DFT results

Ga5PAs2Sb2 (No. 8), (010) facet, 6.1 Å thin film by r²SCAN → mean distance to the nearest neighbour 2.451 Å, distance between the film's outermost nuclei 4.808 Å, shortest distance between two atoms 2.326 Å
Ni2CuIn2 (No. 164), (10-10) facet, 14.3 Å thin film by r²SCAN → mean distance to the nearest neighbour 2.502 Å, distance between the film's outermost nuclei 13.22 Å, shortest distance between two atoms 2.413 Å
FePdAl2 (No. 123), (110) facet, 4.1 Å thin film by PBEsol → mean distance to the nearest neighbour 2.461 Å, distance between the film's outermost nuclei 2.490 Å, shortest distance between two atoms 2.439 Å
IrNiCu2 (No. 99), (110) facet, 7.4 Å thin film by r²SCAN → mean distance to the nearest neighbour 2.455 Å, distance between the film's outermost nuclei 5.476 Å, shortest distance between two atoms 2.409 Å
scheelite-type RbO4I, (001) facet, 12.9 Å thin film by HSE06 → mean distance to the nearest neighbour 1.962 Å, distance between the film's outermost nuclei 11.76 Å, shortest distance between two atoms 1.757 Å
Co2Sb3 (R-3c), (10-11) surface, 10.5 Å film by r²SCAN → mean distance to the nearest neighbour 2.444 Å, distance between the film's outermost nuclei 9.401 Å, shortest distance between two atoms 2.392 Å
SnPO3F (No. 14), two-dimensional (2D) nanosheet, 2 ML by r2SCAN+rVV10 → mean distance to the nearest neighbour 1.627 Å, height between the outermost atoms 10.90 Å, mean spacing of the layers 6.285 Å
GaAl4As4Sb (No. 119), (100) facet, 8.2 Å thin film by HSE06 → mean distance to the nearest neighbour 2.458 Å, distance between the film's outermost nuclei 6.974 Å, shortest distance between two atoms 2.422 Å
Li2BaSrSb2 (No. 164), (11-20) facet, 9.7 Å thin film by HSE06 → mean distance to the nearest neighbour 2.948 Å, distance between the film's outermost nuclei 7.544 Å, shortest distance between two atoms 2.709 Å
Y2Ge3N4O3, slab cut parallel to the (100) plane, thickness ≈ 8 Å, indices referred to the ordered cell, P substituted for the outermost N by PBEsol → mean distance to the nearest neighbour 1.928 Å, height between the outermost atoms 7.971 Å, distance from a replaced site to the nearest atom of the rest of the film 2.335 Å
Hf3PtAl3Ge2 (No. 189), (10-10) facet, 5.9 Å thin film by r²SCAN → mean distance to the nearest neighbour 2.631 Å, distance between the film's outermost nuclei 4.405 Å, shortest distance between two atoms 2.584 Å
Ti3AsSe3 (P63/m), (0001) surface, 5.3 Å film by r²SCAN → mean distance to the nearest neighbour 2.468 Å, distance between the film's outermost nuclei 4.405 Å, shortest distance between two atoms 2.423 Å
MgY2Se3 (I4/mmm), (110) surface, 11.2 Å film by r²SCAN → mean distance to the nearest neighbour 2.732 Å, distance between the film's outermost nuclei 9.095 Å, shortest distance between two atoms 2.605 Å
CoNi4 (I4/m), (100) surface, 8.2 Å film by r²SCAN → mean distance to the nearest neighbour 2.387 Å, distance between the film's outermost nuclei 7.461 Å, shortest distance between two atoms 2.337 Å
MgCo3Al2 (No. 123), (110) facet, 4.0 Å thin film by PBEsol → mean distance to the nearest neighbour 2.420 Å, distance between the film's outermost nuclei 2.930 Å, shortest distance between two atoms 2.339 Å
TiPdIn (No. 194), (10-10) facet, 12.0 Å thin film by r²SCAN → mean distance to the nearest neighbour 2.667 Å, distance between the film's outermost nuclei 10.99 Å, shortest distance between two atoms 2.589 Å
Hf6ZrTi2 (No. 191), (10-10) facet, 12.6 Å thin film by r²SCAN → mean distance to the nearest neighbour 2.839 Å, distance between the film's outermost nuclei 11.39 Å, shortest distance between two atoms 2.565 Å
SrCaAg2, slab cut parallel to the (110) plane, around 11 angstroms thick, outermost calcium swapped out for magnesium by PBEsol → mean distance to the nearest neighbour 2.940 Å, height between the outermost atoms 8.282 Å, distance from a replaced site to the nearest atom of the rest of the film 2.760 Å
Pb2O3 (No. 62), (001) facet, 5.9 Å thin film by HSE06 → mean distance to the nearest neighbour 2.113 Å, distance between the film's outermost nuclei 4.747 Å, shortest distance between two atoms 2.027 Å
NaCu4S4 (No. 164), (11-20) facet, 7.5 Å thin film by r²SCAN → mean distance to the nearest neighbour 2.248 Å, distance between the film's outermost nuclei 6.240 Å, shortest distance between two atoms 2.061 Å
HfTaN2 (No. 164), (10-10) facet, 5.2 Å thin film by r²SCAN → mean distance to the nearest neighbour 2.139 Å, distance between the film's outermost nuclei 3.784 Å, shortest distance between two atoms 2.080 Å
SrRu2O6 (No. 162), (10-11) facet, 13.5 Å thin film by r²SCAN → mean distance to the nearest neighbour 1.936 Å, distance between the film's outermost nuclei 12.66 Å, shortest distance between two atoms 1.725 Å
YZr2Ga, (110) film, about 8 Å thick (on the ordered crystal's own axes), with Hf for the outermost Zr by PBEsol → mean distance to the nearest neighbour 2.819 Å, height between the outermost atoms 7.535 Å, distance from a replaced site to the nearest atom of the rest of the film 2.671 Å
Ir2RhCo3 (No. 156), (11-20) facet, 6.6 Å thin film by PBEsol → mean distance to the nearest neighbour 2.422 Å, distance between the film's outermost nuclei 5.171 Å, shortest distance between two atoms 2.288 Å